Computed values

| Crystal | Space group | System | Functional | HSE06 adsorption energy of F [eV] |
|---|---|---|---|---|
| monoclinic Ga1 O3 Sc1(100) slab | C2/m | - | the study of adsorption in HSE06 (starting from r²SCAN's structures) | 2.32 |
| monoclinic Al2 Ga1 O6 Sc1(100) slab | P21/m | - | the study of adsorption in HSE06 (starting from r²SCAN's structures) | 2.37 |
| BaAl2ZrO6 | P-1 | (001) surface | the study of adsorption in HSE06 (starting from r²SCAN's structures) | 2.39 |
| monoclinic Ca2 O8 Zr3(100) slab | C2/m | slab: large | the study of adsorption in HSE06 (starting from r²SCAN's structures) | 1.96 |